First-principles data

Calculations on Sn(NMe2)4 adsorbed on bare Rh(111) (molecular adsorption, coverage 1.01 nm⁻²) with r²SCAN+rVV10 (remark: partly dissociated, with a bond stretched by over 18%; at best metastable, as a reacted form is lower in r2SCAN+rVV10) yield a shortest bond from adsorbate Sn to surface Rh of 2.71 Å, a shortest bond from adsorbate N to surface Rh of 2.07 Å, a largest change in Sn-N bond length on adsorption of 0.407 Å and a largest change in C-H bond length on adsorption of 0.018 Å.